Simulation summary

HSE06 on HSE06+D3(BJ) geometries run on non-crystalline Al2O3 on top of a single MoS2 monolayer, Al atom (bonded to 6 O at 1.83 to 1.97 Å; 5.9 Å into the amorphous Al2O3 from the interface) in a stack (remark: one small model of the interface) finished: Al IAO charge (ground state) = 1.26 e
DFT (r2SCAN) run on amorphous InGaZnO_x (In/Ga/Zn molar ratio 4/2/3), O atom (bonded to 3 In and 1 Zn; 3.51 Å from the defect) at an O vacancy (charge +2; the missing O was bonded to 3 In and 1 Ga; nearest metals In at 2.0 Å, In at 2.4 Å, In at 2.7 Å, Ga at 2.9 Å and In at 3.2 Å) (remark: not checked against measurements; a learned potential made the glass; without the cell's charged background, about 0.2 eV higher per unit of positive charge; with the core hole its sign may differ) finished: initial-state O 1s binding energy relative to the average for oxygen in the defect-free film = -0.01 eV, initial-state chemical shift of the O 1s XPS binding energy from the same atom's defect-free value = 0.49 eV
DFT (PBEsol) run on wurtzite AlN with Ca on 25% of the cation sites and Si on 25% of the cation sites, stress-free, one quasi-random Al24Ca12Si12N48 cell, uniform polarization reversal through the layered hexagonal structure (remark: the same calculation in r2SCAN+rVV10 missed its lab check; real films switch at far lower fields) finished: Ec,int from the path's maximum slope, forward direction = 42.9 MV/cm, Ec,int from the path's maximum slope, backward direction = 31.5 MV/cm
LC-ωPBE-D3(BJ)/SMD//B3LYP-D4 with no outer waters run on aqueous conversion of [Pd(C6H4N3)(H2O)3]⁺ (square planar, singlet, ligand bound by 1 ring N) to [Pd(C6H5N3)(OH)(H2O)2]⁺ (square planar, singlet, ligand bound by 1 ring N, protonated at ring N), balanced by liquid water; ligand, in any protonation state: benzotriazole (remark: not checked against measurements) finished: standard Gibbs free energy change at 25 °C = -8.3 kJ mol⁻¹
harmonic transition-state theory on optB88-vdW//rev-vdW-DF2 run on the reaction Al(CH3O)Cl2* → Al(CH3O)Cl* + Cl* on Al-terminated Al3Ta(110) (remark: the same calculation in rev-vdW-DF2 missed its lab check on barriers) finished: log10 k_fwd (s⁻¹) at 200 °C = 7.1, log10 k_fwd (s⁻¹) at 300 °C = 8.1, log10 k_fwd (s⁻¹) at 400 °C = 8.9, log10 of the reverse rate constant in s⁻¹ at 300 °C, per site at unit coverages = 13.0, log10 of the reactive sticking coefficient at 300 °C = 0.0
ωB97X-D3(BJ) run on gaseous Si(OH)(OMe)2, name: hydroxodimethoxosilicon finished: minimum Si–O distance between central atom and ligand = 1.639 Å, maximum Si–O distance (central atom to ligand) = 1.649 Å, smallest O–Si–O valence angle = 108 °, maximum O–Si–O valence angle = 109 °
r²SCAN + Boltzmann transport with a constant mean free path run on LaPt4Ge12 (space group Im-3), r2SCAN structure (remark: this method missed its lab check) finished: single-band carrier concentration at 295 K from the absolute value of the mean RH = 2.17 ×10²² cm⁻³, Hall mobility μH at 295 K per nanometer of mean free path = 1.69 cm²/(V s)
DFT (r2SCAN) run on amorphous In-Ga-Zn oxide (In:Ga:Zn = 5:1:6), In atom (bonded to 6 O; 3.98 Å from the defect) at an O vacancy (charge 0; the missing O was bonded to 2 In and 2 Zn; nearest metals Zn at 2.1 Å, In at 2.3 Å, Zn at 2.3 Å, In at 2.5 Å and Zn at 2.9 Å) (remark: not checked against measurements; a learned potential made the glass; it may ionize in a larger cell; with the core hole its sign may differ) finished: initial-state In 1s binding energy relative to the average for indium in the defect-free film = 0.04 eV, initial-state chemical shift of the In 1s XPS binding energy from the same atom's defect-free value = 0.27 eV